Crystal & Symmetry & System & Theory & Remark & Result & expt. \\
\hline
ordered Sn$_{0.5}$Ge$_{0.5}$Te$_{0.5}$Se$_{0.5}$ & Cm, monoclinic & 2 + 2 superlattice & LDA & - & formation energy per atom -0.28 eV/atom & - \\
Hf$_{3}$CN & R32, rhombohedral & - & PBEsol & - & volume 13.9 Å³/atom & - \\
ordered In$_{0.25}$Ga$_{0.5}$Al$_{0.25}$As & Pm, monoclinic & - & PET-OMAD-S (machine-learned potential) & - & volume 24.1 Å³/atom & - \\
ZrWSn$_{2}$Se$_{4}$S$_{4}$ & P2, monoclinic & 2 + 2 superlattice & LDA & - & formation energy per atom -0.65 eV/atom & - \\
ordered In$_{0.5}$Al$_{0.5}$N & P3m1, trigonal & - & LDA & - & calculated bandgap energy 0.90 eV & In0.5Al0.5N (alloy, wurtzite, P63mc): optical gap 2.56 eV (film, sputtered on sapphire, degenerate n-type 10^20-10^21 cm-3, Burstein-Moss shifted) \\
BiSbTe$_{3}$ & - & two-dimensional (2D) nanosheet, two layers, turned 180°, Te over Bi & LDA & doubtful & CBM depth below vacuum 4.68 eV & - \\
Cd$_{3}$STe$_{2}$ & Imm2, orthorhombic & - & RPBE & - & directional harmonic mean hole mass ⟨1/m$_{h}$*⟩⁻¹ 0.215 m_e & - \\
MoB$_{2}$ & P6$_{3}$/mmc, hexagonal & - & PW91 & doubtful: it includes the strain energy of another functional's geometry & formation energy per atom -0.43 eV/atom & MoB2 (phase not stated): formation enthalpy -23 kcal/mol (298 K) \\
InGaS2 & - & sheet & HSE06@PBE & doubtful & ionisation energy 7.07 eV & - \\
TiCrN2 & P4/mmm & 3 + 3 superlattice & PBE & not the ground state; doubtful: it includes the strain energy of another functional's geometry & formation energy per atom -1.03 eV/atom & - \\
Sc2SeTe2 & - & sheet, two layers, parallel, Te over Sc & PBE+D3(BJ) & doubtful & ionisation energy 5.29 eV & - \\
Sb2Se3 & - & sheet, two layers, parallel, Se over Sb & PBE0@PBE & - & ionisation energy 5.47 eV & - \\